DFT results

compound, symmetry, system, functional, remark, result
W(110) with 0.9 O per nm² on its terrace, -, "etch step *W + *O → WO(g) (the W is an adatom, and takes O from the terrace), 1.13 nm² cell", r2SCAN+rVV10, -, zero-point correction to the activation barrier -0.02 eV
the gas-phase silylation CuCl + SiH4 → Cu(SiH3) + HCl, -, -, ωB97X-D3(BJ), -, Cu-Cl distance (reacting bond in the first reactant) 2.08 Å; Cu-Cl Mayer bond order (reacting bond in the first reactant) 0.94; Hirshfeld charge on the Cu in the first reactant 0.42 e; H-Si distance (reacting bond in the second reactant) 1.48 Å; H-Si Mayer bond order (reacting bond in the second reactant) 0.96
alpha-SnO, P4/nmm, As on Sn's site, HSE06 + a hydrogenic model with r2SCAN's band mass, an unsure finite-size correction; this method missed its lab check, transition level above valence band (+1/0) 0.33 eV; transition level below conduction band (+1/0) 0.01 eV
gas-phase dissociative ionization e⁻ + ZnH(hmds) → ZnH + hmds⁺ (rearranged) + 2 e⁻, -, hmds: bis(trimethylsilyl)amido, PBE0-D3(BJ)//ωB97X-D3(BJ), not checked against measurements, thermochemical threshold energy at 0 K 9.49 eV